First-principles data

With r2SCANh, we obtain for Mg5CdS6 (space group P31m) a ΔH_f of -1.54 eV atom⁻¹. With r2SCAN+U, we obtain for NiIrO4 (space group Cmmm) a max. atomic moment of 1.60 μ_B, a magnetic polarization J of 0.00 T, a magnitude of the spin polarization at the Fermi level of 0.0 % and an energy change from FM to the most stable non-FM ordering of -11.2 meV per magnetic atom. Calculations on IrB (space group P6_3/mmc) with r2SCAN yield a shear modulus μ of 135 GPa and an elastic modulus of 357 GPa. Calculations on Mg3Pd (space group P63/mmc) with PBE yield a magnetic moment of 0.00 μB/atom. With PBE, we obtain for NiBe2B (space group Pnma) a magnetic moment of 0.00 μB/atom. With PBEsol+DMFT at 600 K with J = 0.32 eV and a fixed double counting, we obtain for VTeS (space group C2/m) (j: 0.32, double counting: fixed, kelvin: 600) a magnetic-ion contribution to the states at the poorer edge of the DMFT gap (0 if there is no gap or a wide band sets it) of 0.0 %. With r2SCAN, we obtain for L12 Fe3Ni (space group Pm-3m) a crystallographic density D_x of 8.06 g/cm³, an energy above the lowest-energy combination of other phases of 83 meV per atom, an atomization energy per atom of 4.64 eV atom⁻¹ and a N(E_F) of 0.97 per eV per atom. With r2SCAN, we obtain for HfNiBe (space group Pnma) a bulk modulus B of 154 GPa. With G0W0 with the Bethe-Salpeter equation (from r2SCAN), we obtain for LuYAl2O6 (space group Pmn2_1) a theoretical optical energy gap from BSE on top of G0W0 of 7.85 eV, a lowest G₀W₀-BSE excitation energy at Q = 0 of 7.90 eV and a theoretical exciton binding energy included in the optical gap of 0.85 eV. With r2SCAN, we obtain for elpasolite Cs2KCuF6 a max. atomic moment of 1.22 μ_B, a magnetic polarization J of 0.00 T and an energy change from FM to the most stable non-FM ordering of -1 meV per magnetic atom. With HSE06, we obtain for chalcopyrite LiInTe2 (space group I-42d) an atomic volume of 33.2 Å^3/atom. Calculations on SrCdSnO4 (space group P2_1/c) with r2SCAN yield an atomic volume of 13.4 Å^3/atom.